Calculated properties

DyIr3B2 in P6/mmm, electrons by HSE06 → Seebeck coefficient at 600 K (doping 1e+18 per cm³) -12 μV/K, Seebeck coefficient at 600 K (doping 1e+19 per cm³) -12 μV/K, Seebeck coefficient at 600 K (doping 1e+20 per cm³) -12 μV/K, Seebeck coefficient at 600 K (doping 1e+21 per cm³) -12 μV/K
Ba2LiN4Re in P21/m, at 600 K by r2SCAN → median free path (heat carriers) 11 nm, median speed (heat carriers) 2.1 km/s, median lifetime (heat carriers) 4.5 ps